r2SCAN+rVV10 gives the etch step (*O)3SiF + Cl(g) → (*O)2SiClF + *O• (Cl• breaking the Si-O back bond, from the Si side) on (101)-oriented SiO₂ in the alpha-cristobalite phase with 4.9 surface F atoms per nm² (simulation box with 1.63 nm² in-plane area) a Δμ⊥ per cell (initial surface → adsorbed products, outward positive) of 0.02 e Å.
ωB97M-V//r2SCAN+rVV10 predicts that bis(ethylcyclopentadienyl)ruthenium adsorbed on a full inhibitor layer of ethanol (bound by EtOH + OH* → C2H5O* + H2O; 4.7 per nm²) on a-Ta₂O₅ (4.7 OH/nm²) (1.27 nm² of surface per supercell) (remark: not checked against measurements; one patch of a glass that a learned potential made; the slab has a lower form) has a molecular adsorption energy (negative if bound) of -0.74 eV.
hybrid DFT (HSE06) predicts that a Si atom (bonded to 1 H at 1.46 Å and 3 O at 1.60 to 1.63 Å; 4.3 Å into the amorphous SiO2 from the interface) in a stack of SiO₂ film on the Si(110) substrate (remark: one small model of the interface) has a ground-state intrinsic atomic orbital (IAO) charge on the silicon atom of 1.58 e.
LAK on r2SCAN geometries predicts that an O atom (bonded to 1 In and 2 Ga; 2.89 Å from the defect) at an O vacancy holding two H (charge +2; as one H on metal and a hydroxyl; the missing O was bonded to 1 In, 1 Ga and 1 Zn; nearest metals Ga at 1.8 Å, In at 2.1 Å, Zn at 2.6 Å, Ga at 3.1 Å and Zn at 3.8 Å) in amorphous InGaZnO4 of low density (4.75 g/cm³) (remark: such values missed their lab check; a learned potential made the glass) has a C_Q (e²qQ/h) of ¹⁷O of 5.07 MHz.
r2SCAN+rVV10//rev-vdW-DF2 predicts that CCHC adsorbed on Ru(0001) precovered with 3.9 CN per nm² (1.02 nm² cell) (remark: the same calculation in rev-vdW-DF2 missed its lab check on clean surfaces; the layer rearranges into a higher form than its reference, and a lower one may exist) has a formation energy w.r.t. CH₄(g) + H₂(g) of 4.18 eV and an adsorption energy penalty vs. the clean surface (positive = weaker binding) of 0.59 eV.
r2SCAN ΔSCF on r2SCAN+rVV10 geometries predicts that an Al atom (in C4H10Al; bonded to 2 C, and to 2 O of the surface) of the adsorbed product of the step O-H* + AlEt3 → O-AlEt2* + C2H6 on a-HfO₂ (6.7 OH/nm²) (adsorbate coverage of 0.84 per nm²) (remark: not checked against measurements; one small patch, and a learned potential made the glass; the product may have lower forms) has an Al 2p3/2 core-level shift relative to Al bonded to 3 C in gas-phase AlEt3 of -1.87 eV, an initial-state part of the Al 2p3/2 shift (relative to Al bonded to 3 C in gaseous AlEt3) of -0.88 eV and a final-state (screening) part of the Al 2p3/2 shift (relative to Al bonded to 3 C in gaseous AlEt3) of -0.99 eV.
DFT (r2SCAN) gives the Si-terminated fluorite CoSi2(111) / 7 atomic planes of N-terminated rock-salt TaN(111) / Si-terminated fluorite CoSi2(111) junction (layers named in order from the bottom, domain matching 9:13:9 in surface cells, strain within 0.4%, close-packed rows offset in azimuth by 14° then 14° relative to the preceding layer, two leads crystallographically aligned) (remark: an idealized interface) a net Bader charge per unit area of the lower CoSi₂ of 7.5 e/nm², a net Bader charge of the TaN normalised by interface area of -14.9 e/nm² and a Bader net charge per unit area, upper CoSi₂ of 7.4 e/nm².
PBE0-D3(BJ)/SMD//B3LYP-D4 predicts that the aqueous reaction H2O + GeF3(SnH3) → GeF3(OH) + SnH4 (undissociated molecules at 1 mol/L in pure water, no explicit solvent) (remark: checked against only a few measurements) has a ΔG of reaction (25 °C) of 55.5 kJ/mol.
PBEsol on r2SCAN geometries predicts that an extra Mo atom in amorphous HfAl2O5 (charge 0, mean over cells' lowest sites) (remark: not checked against measurements; a learned potential made the glass; the glass settled further in some cells; this method may prefer other sites) has a formation energy with μ_Mo = E(bulk Mo) of 4.40 eV and an E_sol (ref. free Mo atom) of -2.72 eV.
PBE0-D3(BJ) gives gaseous BMe2I a d(B-C), centre to ligand of 1.553 angstrom, a d(B-I), centre to ligand of 2.156 angstrom, a q_IAO of the central B of 0.22 e and a net Bader charge on the B center of 1.71 e.
ωB97M-V//PBE0-D3(BJ) predicts that the gas-phase reaction Mo(OMe)4 → MoH(OMe)3 + HCHO (remark: not checked against measurements; a ground state's spin is unsure) has a 298 K reaction enthalpy of 139.5 kJ/mol, a G(products) − G(reactants) at 298 K and 1 bar of 81 kJ/mol, a G(products) − G(reactants) at 500 K and 1 bar of 40 kJ/mol and a G(products) − G(reactants) at 700 K and 1 bar of -2 kJ/mol.
r2SCAN+rVV10 predicts that Pca2₁ Hf₀.₅Zr₀.₅O₂ with 6.25% Sc on cation sites, compensated by vacancies on 1.56% of O sites (film constrained in plane to the (111) net of the polar phase, biaxially strained by -1%, own lowest-energy orientation, alloy modeled by one Hf₁₅Zr₁₅Sc₂O₆₃ SQS) (remark: not checked against measurements) has a pseudocubic lattice parameter, shortest axis of 5.028 angstrom, a pseudocubic lattice parameter bpc, with apc ≤ bpc ≤ cpc of 5.058 angstrom and a maximum pseudocubic lattice parameter of 5.215 angstrom.
r2SCAN-D4//ωB97X-D3(BJ) gives the gas-phase dissociative ionization e⁻ + PdOBr → PdO + Br⁺ + 2 e⁻ (remark: not checked against measurements) a thermochemical onset at 0 K of 14.86 eV.
r2SCAN ΔSCF predicts that an O atom (of a hydroxyl; neighbours Zn at 2.05 Å (which has 4 O), Zn at 2.09 Å (4 O), Zn at 2.13 Å (5 O); H at 0.968 Å; 0.97 Å from the defect) at interstitial H (charge +1; as a hydroxyl; nearest metals Zn at 2.3 Å, Zn at 2.4 Å, Zn at 2.5 Å, Zn at 2.6 Å and Zn at 2.7 Å) in non-crystalline In-Zn oxide of metal composition In:Zn = 1:3 (remark: a learned potential made the glass; without the cell's charged background, about 0.2 eV higher per unit of positive charge) has a ΔBE(O 1s) relative to the O mean in the defect-free film of 1.42 eV.
DFT (LDA) gives Pca2₁ ZrO₂ with 3.12% Y on cation sites and 1.56% F on anion sites (no applied stress, one quasirandom Zr₃₁YO₆₃F supercell, lowest-energy route found for polarity inversion of 32 f.u., path unconstrained) (remark: not checked against measurements; its saddle is one of uniform reversal) a barrier height for polarization switching of 35.5 meV per formula unit.
HSE06-D3(BJ)//r2SCAN+rVV10 predicts that the reaction Si-H* + AcOH → Si-OAc* + H2 (AcOH = acetic acid) on H/Si(100)-(2×1) at one H per dimer atom (1.18 nm² of surface per supercell) (remark: r2SCAN+rVV10 missed its lab check on barriers) has an ETS − EIS, with the adsorbed state as initial state (IS) of 1.19 eV and a TS energy relative to separated reactants of 0.83 eV.
harmonic transition-state theory on RPBE//rev-vdW-DF2 gives the reaction Cu(cyclo[CH2CH2CHCHCH2CHCHCH])* → Cu* + cyclo[CH2CH2CHCHCH2CHCHCH]* on Al-terminated θ-CuAl2(001) (remark: the surface itself rearranges; the saddle has no imaginary mode on a rigid slab) a log10 kb (s⁻¹ per site, unit coverages) at 300 °C of 10.3.
rev-vdW-DF2 predicts that the reaction AlH(N(CH3)2)2* → AlH(N(CH3)2)* + N(CH3)2* on Al/Rh-terminated RhAl(110) has a length of the breaking Al-N bond in the transition state of 2.68 angstrom, a magnitude of the TS imaginary frequency with the slab atoms held fixed of 158 cm^-1, a net Bader charge of the adsorbate at the transition state of 0.21 e and a ZPE(TS) − ZPE(reactant state) of -0.07 eV.
PBE0-D3(BJ)//ωB97X-D3(BJ) gives ion-pair production in the gas phase (e + CFI₃ → CI₃⁺ + F⁻ + e) (remark: not checked against measurements) a thermochemical onset at 0 K of 8.34 eV.
r2SCAN+rVV10 gives polar o-Hf₀.₅Zr₀.₅O₂ (Pca2_1) with a cation sublattice that is 12.5% W and 6.25% vacant, the vacancies compensating the W (relaxed lattice parameters and positions (zero stress), one Zr₁₄Hf₁₂W₄O₆₄ SQS, no configurational averaging) (remark: the polar phase is strongly distorted) a calculated density of 7.825 g/cm³ and an effective IR-active phonon frequency of 290 cm^-1.
DFT (PBEsol) gives antipolar orthorhombic (Pbca) Hf₀.₅Zr₀.₅O₂ doped with 6.25 cat.% Ce (film constrained in plane to the (111) net of the polar phase, biaxially strained by -3%, own lowest-energy orientation, alloy modeled by one Hf₁₅Zr₁₅Ce₂O₆₄ SQS) (remark: not checked against measurements) a pseudocubic lattice parameter, shortest axis of 4.992 angstrom, a pseudocubic lattice parameter bpc, with apc ≤ bpc ≤ cpc of 5.031 angstrom and a maximum pseudocubic lattice parameter of 5.189 angstrom.
rev-vdW-DF2 gives cyclo[CH2CH2CH2CH2CH2] adsorbed on Si-terminated CoSi2(111) (remark: this method missed its lab check) an E_ads (negative if bound) of -0.40 eV and a formation energy w.r.t. CH₄(g) + H₂(g) of 3.06 eV.
B3LYP-D4/C-PCM predicts that the GaN model cluster Ga(OH)₂(H₂O)-NHGa(OH)₂(H₂O) at the second transition state of its gallium–nitrogen bond scission by NH₃ in aqueous medium (3 further explicit waters, etchant at 1 mol/L, a path on which the metal first binds the new group; at this point: Ga-N breaks) has an internuclear distance of the scissile Ga–N bond to the leaving group of 3.035 angstrom and an imaginary frequency (absolute value) of 108 cm^-1.
r2SCAN+rVV10 on rev-vdW-DF2 geometries predicts that an ordered monolayer of the thiol C12H26S (R-SH → RS* + ½ H2, R = dodecyl) on bare Cu(100) (remark: this kind of calculation missed its lab check; without the metal adatoms that real thiolates bind) has a grafting density σ with minimum energy per molecule (σ = 3.94, 4.51 or 5.26) of 3.94 molecules/nm².